Computed values

NiSnSbO6 (space group C2/c) was studied in r2SCAN+U, where its electrons per atom (filled shells, Ni 3d) equals 8.1, its band centre from the valence band top (filled shells, Ni 3d) equals -2.45 eV, its electrons per atom (filled shells, Sn 5s) equals 0.6, its band centre from the valence band top (filled shells, Sn 5s) equals -6.47 eV, its electrons per atom (filled shells, Sn 5p) equals 0.8 and its band centre from the valence band top (filled shells, Sn 5p) equals -3.94 eV.

ScBeKF₆ (space group #11) was studied in r2SCAN, where its electrons per atom (filled shells, K 3p) equals 6.0, its band centre from the valence band top (filled shells, K 3p) equals -9.01 eV, its electrons per atom (filled shells, Sc 3d) equals 1.0, its band centre from the valence band top (filled shells, Sc 3d) equals -2.37 eV, its electrons per atom (filled shells, F 2p) equals 5.6 and its band centre from the valence band top (filled shells, F 2p) equals -1.52 eV.

Within r2SCAN, matlockite-type SmOCl is found to have an electrons per atom (filled shells, Sm 5d) of 1.2, a band centre from the valence band top (filled shells, Sm 5d) of -2.09 eV, an electrons per atom (filled shells, O 2p) of 4.8, a band centre from the valence band top (filled shells, O 2p) of -1.27 eV, an electrons per atom (filled shells, Cl 3p) of 5.5 and a band centre from the valence band top (filled shells, Cl 3p) of -1.99 eV.

Within r2SCAN, Ga₂InCa₂ (space group #12) is found to have an electrons per atom (filled shells, In 5s) of 1.1, a band centre from the Fermi level (filled shells, In 5s) of -5.94 eV, an electrons per atom (filled shells, In 5p) of 2.4, a band centre from the Fermi level (filled shells, In 5p) of -2.82 eV, an electrons per atom (filled shells, Ga 4s) of 1.3 and a band centre from the Fermi level (filled shells, Ga 4s) of -6.10 eV.

Within r2SCAN+rVV10, FeOTe (space group Pmma) is found to have an electrons per atom (filled shells, Fe 3d) of 6.1, a band centre from the Fermi level (filled shells, Fe 3d) of -4.04 eV, an electrons per atom (filled shells, O 2p) of 5.2, a band centre from the Fermi level (filled shells, O 2p) of -4.63 eV, an electrons per atom (filled shells, Te 5s) of 1.9 and a band centre from the Fermi level (filled shells, Te 5s) of -11.76 eV.

Cu₅O₁₂P₂ (space group #14) was studied in r2SCAN, where its electrons per atom (filled shells, Cu 3d) equals 9.1, its band centre from the Fermi level (filled shells, Cu 3d) equals -2.95 eV, its electrons per atom (filled shells, P 3p) equals 1.1, its band centre from the Fermi level (filled shells, P 3p) equals -5.82 eV, its electrons per atom (filled shells, O 2p) equals 5.0 and its band centre from the Fermi level (filled shells, O 2p) equals -3.73 eV.

Within r2SCAN, Rh₂KSbP (space group #107) is found to have an electrons per atom (filled shells, Sb 5p) of 3.5, a band centre from the Fermi level (filled shells, Sb 5p) of -3.58 eV, an electrons per atom (filled shells, P 3p) of 3.6 and a band centre from the Fermi level (filled shells, P 3p) of -4.59 eV.

Within r2SCAN+rVV10, PbTl₂Po₂ (space group #166) is found to have an electrons per atom (filled shells, Pb 6p) of 1.8, a band centre from the valence band top (filled shells, Pb 6p) of -2.90 eV, an electrons per atom (filled shells, Po 6p) of 4.3 and a band centre from the valence band top (filled shells, Po 6p) of -2.09 eV.

AuAg₄Pd₄ (space group #139) was studied in r2SCAN, where its electrons per atom (filled shells, Pd 4d) equals 9.5, its band centre from the Fermi level (filled shells, Pd 4d) equals -2.00 eV, its electrons per atom (filled shells, Ag 4d) equals 9.9, its band centre from the Fermi level (filled shells, Ag 4d) equals -4.31 eV, its electrons per atom (filled shells, Au 5d) equals 9.8 and its band centre from the Fermi level (filled shells, Au 5d) equals -4.09 eV.

Fe₆TiHf₅ (space group #71) was studied in r2SCAN, where its electrons per atom (filled shells, Hf 5d) equals 3.2, its band centre from the Fermi level (filled shells, Hf 5d) equals -2.41 eV, its electrons per atom (filled shells, Ti 3d) equals 2.8, its band centre from the Fermi level (filled shells, Ti 3d) equals -1.96 eV, its electrons per atom (filled shells, Fe 3d) equals 7.0 and its band centre from the Fermi level (filled shells, Fe 3d) equals -1.63 eV.

AuPtSb₄ (space group #14) was studied in r2SCAN, where its electrons per atom (filled shells, Sb 5p) equals 3.3 and its band centre from the Fermi level (filled shells, Sb 5p) equals -3.57 eV.

Within r2SCAN, Ga₄La₃Ge (space group #140) is found to have an electrons per atom (filled shells, La 5d) of 2.1, a band centre from the Fermi level (filled shells, La 5d) of -1.80 eV, an electrons per atom (filled shells, La 4f) of 0.1, a band centre from the Fermi level (filled shells, La 4f) of -1.09 eV, an electrons per atom (filled shells, Ga 4s) of 1.1 and a band centre from the Fermi level (filled shells, Ga 4s) of -5.87 eV.

Within r2SCAN, Ir₇Y₄Ge₆ (space group #229) is found to have an electrons per atom (filled shells, Y 4d) of 2.1, a band centre from the Fermi level (filled shells, Y 4d) of -3.44 eV, an electrons per atom (filled shells, Ir 5d) of 8.0, a band centre from the Fermi level (filled shells, Ir 5d) of -2.97 eV, an electrons per atom (filled shells, Ge 4s) of 1.3 and a band centre from the Fermi level (filled shells, Ge 4s) of -9.42 eV.

LaTlRb₂Cl₆ (space group #14) was studied in r2SCAN+rVV10, where its electrons per atom (filled shells, Rb 4p) equals 6.0, its band centre from the valence band top (filled shells, Rb 4p) equals -9.01 eV, its electrons per atom (filled shells, Tl 6s) equals 1.9, its band centre from the valence band top (filled shells, Tl 6s) equals -2.75 eV, its electrons per atom (filled shells, Tl 6p) equals 0.7 and its electrons per atom (filled shells, La 5d) equals 1.6.

Within r2SCAN, Au₂MgBa (space group #62) is found to have an electrons per atom (filled shells, Ba 5p) of 6.0, a band centre from the Fermi level (filled shells, Ba 5p) of -14.06 eV, an electrons per atom (filled shells, Au 5d) of 9.8 and a band centre from the Fermi level (filled shells, Au 5d) of -4.77 eV.

SrTiP₂O₈ (space group #15) was studied in r2SCAN, where its electrons per atom (filled shells, Ti 3d) equals 1.9, its band centre from the valence band top (filled shells, Ti 3d) equals -3.77 eV, its electrons per atom (filled shells, P 3p) equals 1.0, its band centre from the valence band top (filled shells, P 3p) equals -4.83 eV, its electrons per atom (filled shells, O 2p) equals 5.0 and its band centre from the valence band top (filled shells, O 2p) equals -2.59 eV.

Within r2SCAN, AlScSi (space group #189) is found to have an electrons per atom (filled shells, Sc 3d) of 2.1, a band centre from the Fermi level (filled shells, Sc 3d) of -2.08 eV, an electrons per atom (filled shells, Al 3p) of 2.2, a band centre from the Fermi level (filled shells, Al 3p) of -4.38 eV, an electrons per atom (filled shells, Si 3p) of 3.1 and a band centre from the Fermi level (filled shells, Si 3p) of -3.64 eV.

Bi₂Rb₃SbTe₆ (space group #12) was studied in r2SCAN+rVV10, where its electrons per atom (filled shells, Rb 4p) equals 6.0, its band centre from the valence band top (filled shells, Rb 4p) equals -11.20 eV, its electrons per atom (filled shells, Bi 6s) equals 2.0, its band centre from the valence band top (filled shells, Bi 6s) equals -10.31 eV, its electrons per atom (filled shells, Bi 6p) equals 2.5 and its electrons per atom (filled shells, Sb 5s) equals 2.0.

Within r2SCAN, SnAgLu (space group #189) is found to have an electrons per atom (filled shells, Sn 5s) of 1.3, a band centre from the Fermi level (filled shells, Sn 5s) of -8.15 eV, an electrons per atom (filled shells, Sn 5p) of 3.3 and a band centre from the Fermi level (filled shells, Sn 5p) of -2.85 eV.

Within r2SCAN, GaAuAg₆ (space group #123) is found to have an electrons per atom (filled shells, Ag 4d) of 9.8, a band centre from the Fermi level (filled shells, Ag 4d) of -4.92 eV, an electrons per atom (filled shells, Au 5d) of 9.8, a band centre from the Fermi level (filled shells, Au 5d) of -4.32 eV, an electrons per atom (filled shells, Ga 4s) of 1.5 and a band centre from the Fermi level (filled shells, Ga 4s) of -6.37 eV.

NiLaSb (space group #109) was studied in r2SCAN, where its electrons per atom (filled shells, La 5d) equals 2.1, its band centre from the Fermi level (filled shells, La 5d) equals -2.37 eV, its electrons per atom (filled shells, La 4f) equals 0.2, its band centre from the Fermi level (filled shells, La 4f) equals -1.58 eV, its electrons per atom (filled shells, Ni 3d) equals 9.0 and its band centre from the Fermi level (filled shells, Ni 3d) equals -1.54 eV.

Within r2SCAN, Au₃La₂Sb (space group #69) is found to have an electrons per atom (filled shells, La 5d) of 2.1, a band centre from the Fermi level (filled shells, La 5d) of -2.76 eV, an electrons per atom (filled shells, La 4f) of 0.2, a band centre from the Fermi level (filled shells, La 4f) of -2.06 eV, an electrons per atom (filled shells, Au 5d) of 9.6 and a band centre from the Fermi level (filled shells, Au 5d) of -4.74 eV.

Pd3InSn2 (space group P21/m) was studied in r2SCAN, where its electrons per atom (filled shells, Sn 5s) equals 1.4, its band centre from the Fermi level (filled shells, Sn 5s) equals -7.59 eV, its electrons per atom (filled shells, Sn 5p) equals 2.5 and its band centre from the Fermi level (filled shells, Sn 5p) equals -3.65 eV.

SnCuDy₃Se₇ (space group #173) was studied in r2SCAN, where its electrons per atom (filled shells, Se 4p) equals 4.6 and its band centre from the valence band top (filled shells, Se 4p) equals -2.53 eV.